Simulation summary

Crystal & Symmetry & Case & Theory & Remark & Result \\
\hline
monoclinic As$_2$Te$_5$ & C2/m & at T = 600 K & r²SCAN+rVV10 & - & cubic forces at classical thermal displacements percent of harmonic 28; four phonon percent of heat carrying phonons scattering 20; tunnelling percent of conductivity 15 \\
monoclinic Cd$_5$(BO$_3$)$_3$Cl & Cm & - & DFT (r2SCAN) & signs depend on the cell's orientation & piezoelectric strain coefficient (d31) 6.7 pC/N; piezoelectric strain coefficient (d32) 16.3 pC/N; piezoelectric strain coefficient (d33) -15.8 pC/N; piezoelectric strain coefficient (d35) -12.3 pC/N \\
orthorhombic CaSc$_2$S$_4$ & Pnma & n-type carriers & r²SCAN+SOC & - & Seebeck coefficient at 900 K (doping 1e+18 per cm³) -630 μV/K; Seebeck coefficient at 900 K (doping 1e+19 per cm³) -432 μV/K; Seebeck coefficient at 900 K (doping 1e+20 per cm³) -243 μV/K; Seebeck coefficient at 900 K (doping 1e+21 per cm³) -109 μV/K \\
monoclinic InGeF$_7$ & P2$_1$ & - & DFT (r2SCAN) & - & mean phonon frequency (In) 176 cm-1; mean phonon frequency (Ge) 317 cm-1; mean phonon frequency (F) 330 cm-1 \\
In6WO12 & R-3 & - & DFT (r2SCAN) & - & band edge's slope at 300 K (valence edge at a fixed lattice) 0.56 meV/K; band edge's zero point shift (valence edge at a fixed lattice) 357 meV; band edge's shift at 300 K (valence edge at a fixed lattice) 461 meV \\
Sr2V2O7 & C2/m & holes & HSE06+SOC & - & Seebeck coefficient at 600 K (doping 1e+18 per cm³) 776 μV/K; Seebeck coefficient at 600 K (doping 1e+19 per cm³) 577 μV/K; Seebeck coefficient at 600 K (doping 1e+20 per cm³) 380 μV/K; Seebeck coefficient at 600 K (doping 1e+21 per cm³) 194 μV/K \\
double perovskite Ba$_2$YIrO$_6$ & - & - & DFT (PBEsol) & - & phonon-limited resistivity at 300 K 64 μΩ cm \\
Ga3SiCN3 & Pm & - & DFT (r2SCAN) & signs depend on the cell's orientation & Pockels coefficient (r33) -0.10 pm/V; Pockels coefficient (r13) -0.05 pm/V; Pockels coefficient (r31) -0.04 pm/V; Pockels coefficient (r51) 0.03 pm/V \\